formula & space group & method & result \\
\hline
lithium nickel manganese fluoride (LiNiMnF6) & No. 102 & r2SCAN+U & energy of formation -2.71 eV/atom \\
ordered Mg0.5Cd0.5S & No. 156 & HSE06 & calculated least direct gap 3.06 eV \\
copper tantalum niobium sulfide (CuTaNbS4) & No. 156 & r2SCAN+rVV10 & volume 17.7 Å³/atom \\
scandium tantalum carbide (ScTaC2) & No. 166 & PBE & calculated band gap 0.00 eV \\